Compound & System & Theory & Remark & Result \\
\hline
Si(001)/SiO$_2$ system & Si dangling bond (backed by three Si, a model of the Pb1 centre) near the interface, 0.6 Å into the Si from interface 2, total charge 0, reaction: Si-H + HF → Si-F + H2 & hybrid DFT (HSE06) & one path at one site in one model; not checked against measurements & E$_{IS}$ − [E(neutral passivated site) + E(HF, gas)] 0.03 eV; TS energy vs. isolated neutral passivated site + HF(g) 1.66 eV; reaction energy from isolated reactants to isolated products -0.73 eV \\
a C dangling bond (backed by three Si) near the interface of SiO2 on the polar faces of 4H-SiC & 0.8 Å into the 4H-SiC from interface 2, the C face, (000-1), of 4H-SiC against SiO2, total charge 0, reaction: C-H + HF → C-F + H2 & r2SCAN+rVV10 & one path at one site in one model; not checked against measurements & E$_{IS}$ − [E(neutral passivated site) + E(HF, gas)] -0.40 eV; TS energy vs. isolated neutral passivated site + HF(g) 4.80 eV; energy of the final state with respect to the neutral passivated site alone and a free HF molecule 1.79 eV; reaction energy from isolated reactants to isolated products 1.81 eV \\